First-principles data

[r2SCAN+rVV10] Cl2 on an amorphous SiO2 surface with an Si-CH3 density of 4.1 nm⁻², molecularly adsorbed at 0.69 per nm² (remark: one small patch, and a learned potential made the glass; at best metastable, as a reacted form is lower in r2SCAN+rVV10): net Bader charge of the adsorbate = -0.03 e, vacuum level shift upon adsorption = 0.06 eV
[rev-vdW-DF2] CNC(CH3)NC adsorbed on Ni(111): net Bader charge of the adsorbate = -0.71 e, adsorbate-induced work function change, one adsorbate per 0.85 nm² = -0.62 eV, highest harmonic vibrational frequency of the adsorbate = 3065 1/cm
[rev-vdW-DF2] SiHN(CH3)2* on Co/Si-terminated CoSi2(110): net Bader charge of the adsorbate = 0.29 e, adsorbate-induced work function change, one adsorbate per 1.21 nm² = -0.71 eV, highest harmonic vibrational frequency of the adsorbate = 3029 1/cm
[rev-vdW-DF2] tmeda adsorbed on Co/Si-terminated CoSi(100) precovered with 15.4 Si per nm², 1.56 nm² cell, tmeda: tetramethylethylenediamine (remark: the surface itself rearranges; an adsorbed state may be short-lived; the layer is metastable): net Bader charge of the adsorbate = 0.02 e, Δφ on adsorption = -1.55 eV, highest harmonic vibrational frequency of the adsorbate = 3034 1/cm
[rev-vdW-DF2] Ti(cyclo[CCHCHCHCH])Cp adsorbed on Si-terminated C49-TiSi2(021) (axes a < c < b): net Bader charge of the adsorbate = -0.15 e, adsorbate-induced work function change, one adsorbate per 1.9 nm² = -0.88 eV, highest harmonic vibrational frequency of the adsorbate = 3167 1/cm
[r2SCAN+rVV10] BCl3 on β-Si3N4(0001) with surface coverages of 6.0 NH2/nm² and 6.0 NH/nm², molecularly adsorbed at 0.67 per nm²: net Bader charge of the adsorbate = -0.08 e, vacuum level shift upon adsorption = 1.29 eV
[rev-vdW-DF2] adsorbed Al(Me-amd)(C2H5) on NiAl(110) with Al/Ni termination, Me-amd: N,N'-dimethylacetamidinate: net Bader charge of the adsorbate = 0.43 e, adsorbate-induced work function change, one adsorbate per 0.94 nm² = -1.39 eV, highest harmonic vibrational frequency of the adsorbate = 3037 1/cm
[rev-vdW-DF2] CCHCH2CHCCH2CH2CHO adsorbed on Ir(111): net Bader charge of the adsorbate = -0.96 e, adsorbate-induced work function change, one adsorbate per 1.03 nm² = -1.15 eV, highest harmonic vibrational frequency of the adsorbate = 3031 1/cm
[rev-vdW-DF2] TaNBr3 adsorbate on an ε-TaN(10-11) slab with N termination: net Bader charge of the adsorbate = -0.96 e, adsorbate-induced work function change, one adsorbate per 1.12 nm² = 0.51 eV, highest harmonic vibrational frequency of the adsorbate = 828 1/cm
[r2SCAN+rVV10] C2H2 on Ru(0001)-(1×1)-H with H in fcc hollow sites, molecularly adsorbed at 0.99 per nm² (remark: at best metastable, as a reacted form is lower in r2SCAN+rVV10; a bond of the surface opens; some Bader basins are ill defined): net Bader charge of the adsorbate = -0.29 e
[r2SCAN+rVV10] MeSH adsorbed on bare Mo(110), molecularly adsorbed at 0.89 per nm² (remark: at best metastable, as a reacted form is lower in r2SCAN+rVV10): net Bader charge of the adsorbate = -0.20 e, ΔΦ = -0.83 eV
[r2SCAN+rVV10] Ga(NMe2)3 adsorbed on hydroxylated β-Ga2O3(010), with 5.8 terminal OH and 5.8 bridging OH per nm², coverage 0.73 per nm², intact (remark: at best metastable, as a reacted form is lower in r2SCAN+rVV10): net Bader charge of the adsorbate = 0.14 e, vacuum level shift upon adsorption = -0.23 eV
[rev-vdW-DF2] Ti(N(CH3)2)N adsorbed on N/Ti-terminated TiN(100): net Bader charge of the adsorbate = -0.34 e, adsorbate-induced work function change, one adsorbate per 1.07 nm² = 0.09 eV, highest harmonic vibrational frequency of the adsorbate = 3026 1/cm
[r2SCAN+rVV10] MoF6 adsorbed on the clean Ti(0001) surface, molecularly adsorbed at 0.84 per nm² (remark: the slab's magnetism is unchecked; the slab's magnetism is probably much exaggerated; at best metastable, as a reacted form is lower in r2SCAN+rVV10; a bond of the surface opens; some Bader basins are ill defined): net Bader charge of the adsorbate = -2.48 e
[r2SCAN+rVV10] MeCN adsorbed on hydroxylated α-Al2O3(0001), with 15.3 bridging OH per nm², molecularly adsorbed at 0.73 per nm²: net Bader charge of the adsorbate = 0.00 e, vacuum level shift upon adsorption = -0.07 eV
[rev-vdW-DF2] CH on Rh(111) with 23.8 preadsorbed B atoms per nm², supercell area of 1.01 nm² (remark: the surface itself rearranges; the layer rearranges into a lower form than its reference): net Bader charge of the adsorbate = -1.61 e, Δφ on adsorption = -0.32 eV, highest harmonic vibrational frequency of the adsorbate = 3045 1/cm
[r2SCAN+rVV10] acetic acid adsorbed on fluorinated bixbyite In2O3(111), with 3.4 bridging F per nm², molecularly adsorbed at 0.56 per nm²: net Bader charge of the adsorbate = 0.00 e, vacuum level shift upon adsorption = -0.33 eV
[rev-vdW-DF2] SiOCH(CH2N(CH3)2)(CH3) adsorbed on Ni/Si-terminated NiSi(010) (axes b < a < c): net Bader charge of the adsorbate = 0.18 e, adsorbate-induced work function change, one adsorbate per 1.16 nm² = -1.36 eV, highest harmonic vibrational frequency of the adsorbate = 3058 1/cm
[rev-vdW-DF2] Ti(CH3)2Cl2 adsorbed on Al-terminated γ-TiAl(110): net Bader charge of the adsorbate = -1.74 e, adsorbate-induced work function change, one adsorbate per 1.37 nm² = 0.02 eV, highest harmonic vibrational frequency of the adsorbate = 3005 1/cm
[r2SCAN+rVV10] iPrOH adsorbed on W(110), with half a layer of O in threefold hollows (2×1), coverage 0.88 per nm², intact: net Bader charge of the adsorbate = 0.08 e, ΔΦ = -1.05 eV
[r2SCAN+rVV10] N2O adsorbed on fluorinated monoclinic ZrO2(-111), with 18.0 F per nm², coverage 0.75 per nm², intact (remark: the surface is metastable, as it has a lower form): net Bader charge of the adsorbate = 0.03 e, vacuum level shift upon adsorption = -0.24 eV
[rev-vdW-DF2] OCFO adsorbed on Cu(111): net Bader charge of the adsorbate = -0.70 e, adsorbate-induced work function change, one adsorbate per 0.9 nm² = 0.56 eV, highest harmonic vibrational frequency of the adsorbate = 1578 1/cm
[rev-vdW-DF2] surface-bound CH2 on (10-11)-oriented hexagonal MoSi2 with silicon termination: net Bader charge of the adsorbate = -1.23 e, adsorbate-induced work function change, one adsorbate per 1.07 nm² = -0.29 eV, highest harmonic vibrational frequency of the adsorbate = 3046 1/cm
[r2SCAN+rVV10] SiH2 adsorbed on the clean RuAl(110) surface, molecularly adsorbed at 1.00 per nm² (remark: at best metastable, as a reacted form is lower in r2SCAN+rVV10): net Bader charge of the adsorbate = 0.25 e, ΔΦ = 0.17 eV